First-principles data

Calculations on the (100) face of Co$_{2}$PdGe$_{2}$ (P4/mbm) (13.6 Å film) with r²SCAN (remark: doubtful) yield a surface energy γ of 1.51 J m⁻².
Calculations on the (110) face of CuY$_{2}$Te (Cmcm) (7.9 Å film) with r2SCAN+SOC (remark: doubtful: it includes the strain energy of another functional's geometry) yield a surface energy γ of 1.09 J m⁻².
Calculations on the (110) face of Ni$_{5}$Pt$_{2}$Mn$_{3}$ (Pmmm) (6.3 Å film) with HSE03 (remark: doubtful: it includes the strain energy of another functional's geometry) yield a surface energy γ of 1.55 J m⁻².
Calculations on the (010) face of ZnCaAs (C2/m) (10.5 Å film) with GGA-PBEsol yield a surface energy γ of 0.72 J m⁻².
With PBEsol+SOC, we obtain for the (110) face of Ir$_{4}$Mn (I4/m) (8.5 Å film) (remark: not the ground state; doubtful: it includes the strain energy of another functional's geometry) a surface energy γ of 3.47 J m⁻².
With r²SCAN, we obtain for the (110) face of Pd$_{4}$P (I4$_{1}$/a) (7.2 Å film) a surface energy γ of 1.38 J m⁻².
With r2SCAN+SOC, we obtain for the (101) surface of Nb2MoGa2 (P4/mbm) (10.9 Å film) (remark: doubtful: it includes the strain energy of another functional's geometry) a surface energy γ of 2.46 J m⁻².
Calculations on the (10-11) surface of Co2PdNi2 (R-3m) (6.6 Å film) with PET-OMat-S (machine-learned potential) yield a surface energy γ of 2.08 J m⁻².
With HSE, we obtain for the (010) face of MgTe (Pmmn) (21.0 Å film) a surface energy γ of 0.25 J m⁻².
Calculations on the (001) face of GaPd$_{2}$Y (Pnma) (8.3 Å film) with optPBE-vdW (remark: doubtful: it includes the strain energy of another functional's geometry) yield a surface energy γ of 1.34 J m⁻².
Calculations on the (110) surface of Rh4Pt5Zn (P4/mmm) (3.9 Å film) with GGA-PBEsol yield a surface energy γ of 2.38 J m⁻².
With SCAN+rVV10, we obtain for the (10$\bar{1}$0) face of RhMg$_{2}$Si (P6$_{3}$/mmc) (10.8 Å film) (remark: doubtful: it includes the strain energy of another functional's geometry) a surface energy γ of 1.89 J m⁻².